Computed values

hexagonal ordered W$_{0.5}$Mo$_{0.5}$S$_2$ in P$\bar{6}$m2; PBE+D3(BJ); atomic volume 17.3 Å^3/atom
Ag5CuSn2 in Pm; PBEsol; atomic volume 17.5 Å^3/atom
Ga4SbAs3 in P-43m; PBE; atomic volume 25.3 Å^3/atom
orthorhombic NiSn$_4$Tm$_2$ in Cmcm; PBE; atomic volume 23.3 Å^3/atom
rhombohedral CHf$_2$N$_3$Zr$_2$ in R$\bar{3}$m, +3% biaxial strain in the (0001) plane; PET-OMat-S (machine-learned potential); atomic volume 12.6 Å^3/atom
ScAuZn in Cmcm; PBEsol; atomic volume 17.6 Å^3/atom
HfTaZrN3 in P3m1; PBE; atomic volume 11.5 Å^3/atom
tetragonal HfO$_4$Sn in I4$_1$/a; MACE-MPA-0 (machine-learned potential); atomic volume 11.6 Å^3/atom